Zn4Rh2Sr3 (space group C2/m) by DFT-r2SCAN => dNN(Rh–Zn) 2.45 Å, dNN(Sr–Zn) 3.22 Å, dNN(Sr–Rh) 3.24 Å